DFT results

Within DFT (LDA), tetragonal (P42/nmc) HfO2 with La on 6.25% of the cation sites, compensating vacancies on 1.56% of the O sites and uncompensated vacancies on 1.56% of the O sites (stress-free, one quasi-random Hf30La2O62 cell) (remark: the same calculation in r2SCAN+rVV10 missed its lab check; the tetragonal cell is distorted, and is tetragonal only on average) is found to have an average low-frequency dielectric constant at constant strain of 30.9, a smallest eigenvalue of the static ε_r tensor at zero strain change of 23.5, an intermediate principal low-frequency dielectric constant at constant strain, ionic plus electronic of 29.7 and a largest eigenvalue of the static dielectric tensor at fixed strain of 39.4.
Within r²SCAN+rVV10, tetragonal (P42/nmc) HfO2 with Gd on 6.25% of the cation sites, Si on 3.12% of the cation sites and compensating vacancies on 1.56% of the O sites (stress-free, one quasi-random Hf29Gd2SiO63 cell) (remark: this method missed its lab check; the tetragonal cell is distorted, and is tetragonal only on average; the cell is held, and may deform if free; the atoms moved further after the cell was relaxed, which leaves some stress) is found to have an average low-frequency dielectric constant at constant strain of 33.7, a smallest eigenvalue of the static ε_r tensor at zero strain change of 22.3, an intermediate principal low-frequency dielectric constant at constant strain, ionic plus electronic of 34.0 and a largest eigenvalue of the static dielectric tensor at fixed strain of 44.7.
t-HfO2:In (P42/nmc) with 6.25% In on the cation sublattice and 1.56% charge-compensating V_O on the O sublattice (polar-phase (001) in-plane lattice, ε_∥ = -2%, this phase in its lowest-energy epitaxial orientation, single quasirandom Hf30In2O63 supercell) was studied in r²SCAN+rVV10 (remark: this method missed its lab check; the tetragonal cell is distorted, and is tetragonal only on average), where its average low-frequency dielectric constant at constant strain equals 26.3, its static ε_zz at fixed strain, z along the film normal and the fourfold axis normal to z equals 30.1, its smallest eigenvalue of the static ε_r tensor at zero strain change equals 19.6, its intermediate principal low-frequency dielectric constant at constant strain, ionic plus electronic equals 29.1 and its largest eigenvalue of the static dielectric tensor at fixed strain equals 30.2.
Within DFT-PBEsol, Ce-doped polar orthorhombic ZrO2 (Pca2₁) with Ce on 12.5% of cation sites (zero external stress, random alloy modelled by one Zr28Ce4O64 SQS) is found to have an average low-frequency dielectric constant at constant strain of 29.5, an ε_a at fixed strain (static, long axis) of 24.8, an ε_b at fixed strain (static) of 31.0 and a low-frequency dielectric constant along [001], the polar axis, at constant strain of 32.7.